Simulation summary

The band of the antisymmetric Si-Cl stretch of Cl bonded to Si (mixed with the skeletal bend at Si bonded to C, two Cl and O; one mode per cell) at the reacting site after the step O-H* + Si(nPr)Cl3 → O-Si(nPr)Cl2* + HCl on α-cristobalite SiO2(101) surface with 4.9 single silanol groups per nm² (1.6 nm² per periodic cell) was studied in r2SCAN+rVV10 (remark: the product may have lower forms), where its mean length of the stretching bonds equals 2.052 Å, its Cartesian force constant between the bond's two atoms (along the bond) equals 13.8 eV/Å² and its share of the named motion in the band equals 76 %.